Computed values

When the (110) facet of zinc-blende gallium nitride (8.0 Å film) is calculated with PBE, the CBM depth below vacuum is 4.32 eV. As measured, GaN (P63mc) has an electron affinity of 4.1 eV. When a 2D sheet of ordered PtSe$_{0.25}$S$_{0.75}$Te is calculated with r²SCAN (remark: doubtful), the VBM depth below vacuum is 6.39 eV.